DFT results

compound & space group & case & functional & remark & enthalpy of formation [eV/atom] \\
\hline
orthorhombic Mn$_{2}$Fe$_{2}$Pd$_{5}$PtNi$_{6}$ & Fmmm, #69 & - & PET-OMat-S (machine-learned potential) & - & -0.14 \\
NbNi2Te2Se & P21/m & sheet, 1 layer & SCAN+rVV10 & doubtful: it includes the strain energy of another functional's geometry & -0.40 \\
hexagonal Zr$_{3}$Ir$_{2}$RhGa$_{3}$ & P$\bar{6}$2m, #189 & - & HSE06 & doubtful: it includes the strain energy of another functional's geometry & -1.03 \\
rhombohedral KIrSe$_{2}$ & R$\bar{3}$m, #166 & - & r2SCAN+SOC & doubtful: it includes the strain energy of another functional's geometry & -0.76 \\
LaSc2Al3 & P4/mmm & - & mBEEF & doubtful: it includes the strain energy of another functional's geometry & -0.43 \\
tetragonal CrW$_{5}$Pt$_{2}$ & P$\bar{4}$m2, #115 & - & HSE06 & doubtful: it includes the strain energy of another functional's geometry & 0.09 \\
rhombohedral Ag$_{5}$Sn & R32, #155 & - & PET-MAD-S 1.6 (machine-learned potential) & - & 0.01 \\
orthorhombic KNOF$_{2}$ & Pnma, #62 & - & r²SCAN & - & -1.45 \\
triclinic Hf$_{5}$ZrSe$_{8}$ & P1, #1 & - & PET-MAD-S 1.6 (machine-learned potential) & - & -1.40 \\
KRbAl2As2O & P-1 & - & mBEEF & doubtful: it includes the strain energy of another functional's geometry & -1.33 \\
tetragonal AcZnPO & P4/nmm, #129 & - & PBEsol & - & -1.88 \\
cubic HfZr$_{3}$Pd$_{4}$Cu$_{4}$In$_{4}$ & P$\bar{4}$3m, #215 & - & r²SCAN & - & -0.52 \\
rhombohedral Mg$_{4}$Au$_{3}$In & R$\bar{3}$m, #166 & - & PBEsol & - & -0.47 \\
rhombohedral BaMgS$_{2}$O$_{8}$ & R$\bar{3}$, #148 & - & r²SCAN & - & -2.33 \\
cubic NbNiSn & F$\bar{4}$3m, #216 & - & MACE-MPA-0 (machine-learned potential) & - & -0.28 \\
cubic ZrNbMoIr & F$\bar{4}$3m, #216 & - & optB88-vdW & - & -0.48 \\